Simulation summary

crystal  symmetry  system  method  electron affinity (EA) [eV]
(010)-oriented GeN4Si2 surface  No. 11  d_slab = 5.9 Å  HSE06@PBE  4.1
Al3PAs2  I-4m2  (100) surface, 5.9 Å film  HSE06@PBE  4.9